DFT results

Crystal	System	Functional	Remark	Total energy minus that of the AcB CbA stacking [meV per unit cell]	Interlayer gap Δz between the interfacial atomic planes [angstrom]
bilayer of HfSSe (S-Hf-Se from the bottom) on HfSSe (Se-Hf-S from the bottom) in AcB BaC stacking	sites lettered from the bottom, anions in capitals	DFT-LDA	not checked against measurements	31.19	3.372